When Al1 Nb1 O4 (P2/c, no. 13) (-1% (100) biaxial strain) is calculated with LDA, the volume is 9.8 Å³/atom.
When I2 Pd1 Te1 (P2₁/m, no. 11) is calculated with rVV10, the volume is 31.7 Å³/atom.